First-principles data

Formula & Symmetry & Functional & Remark & Highest Γ-point phonon frequency [cm^-1] \\
\hline
Ir$_7$Sn & Fm$\bar{3}$m, No. 225 & PBEsol & without LO-TO splitting & 225 \\